Simulation summary

Compound & Space group & Method & Polycrystalline transverse sound velocity [km/s] & Debye temperature from elastic constants [K] \\
\hline
triclinic Co4Sb3AsS4 & P1, No. 1 & GGA-PBEsol & 3.663 & 484.1 \\
Mg3Mo2WRh6 & Cmmm & SevenNet-l3i5 (machine-learned potential) & 2.296 & 308.8 \\
RbKTl2Ag4Te4 & C2/m & r²SCAN & 1.488 & 156.0 \\
orthorhombic FeKCsGeTe4 & I222, No. 23 & PET-OMat-S (machine-learned potential) & 1.181 & 118.1 \\
triclinic Au4Se4BrCl3 & P1, No. 1 & HSE06+D3(BJ) & 1.280 & 144.2 \\
orthorhombic Sn2Ge5C & Cmm2, No. 35 & GFN1-xTB (tight binding) & 1.675 & 200.8 \\
monoclinic ZrHfCa2N4 & P2/m, No. 10 & GGA-PBEsol & 4.555 & 638.4 \\
orthorhombic VNb2Ta4 & Cmmm, No. 65 & PET-OMAD-S (machine-learned potential) & 1.910 & 248.4 \\
monoclinic strontium pyrophosphate (Sr2P2O7) & C2/m, No. 12 & GGA-PBEsol & 2.717 & 372.0 \\
Co2PtNiAlSi & I212121 & PET-OMat-S (machine-learned potential) & 2.088 & 293.4 \\
orthorhombic TiAg2Cs2Se4 & C222, No. 21 & GGA-PBEsol & 1.648 & 176.9 \\
monoclinic La2YLuPSbBi2 & Pm, No. 6 & PET-OMAD-S (machine-learned potential) & 1.661 & 177.9 \\
orthorhombic Sn2FeNi9 & Immm, No. 71 & PET-OMat-S (machine-learned potential) & 2.618 & 378.7 \\
orthorhombic Hg2BeTe3 & Cmc21, No. 36 & GGA-PBEsol & 1.635 & 176.3 \\
monoclinic Be3MgO4 & Cm, No. 8 & r²SCAN & 5.538 & 916.4 \\
Ta3Ga2B2 & Immm & GGA-PBEsol & 3.098 & 436.8 \\